First-principles data

When Li3CoFeO5 (space group C2/m) is calculated with r2SCAN+U, the separation of the two highest valence bands in the VBM spin channel is 0.05 eV.
When K2Fe(SO4)2·6H2O (space group P21/c) is calculated with r2SCAN+U, the separation of the two highest valence bands in the VBM spin channel is 0.00 eV and the separation of the valence-band edges of the two spin channels is 1.35 eV.